reaction Rh(CH2CHCHCH2)(Cp)* → Rh(Cp)* + CH2CHCHCH2* on Rh(211) precovered with 7.3 CO per nm², lateral cell area: 1.78 nm²
functional: rev-vdW-DF2
remark: the saddle has no imaginary mode on a rigid slab; a lower path may have been missed
d(Rh–C) at the transition state for the bond being cleaved: 3.42 angstrom
Bader charge on the adsorbate in the transition state (net): 0.65 e
ZPVE correction to the forward barrier height: 0.01 eV